a regular C-C bond with added N near the interface of SiO2 on the polar faces of 4H-SiC (model 4), 1.1 Å into the 4H-SiC from interface 1, the Si face, (0001), of 4H-SiC against SiO2 / HSE06 (remark: one site in one model; the passivant doesn't stay bonded at the defect; the defect moves or rebonds away from this site; this method missed its lab check) / C$\bar{1}$3 Fermi-contact coupling constant of the atom with the highest spin density, charge state 0: 269.0 MHz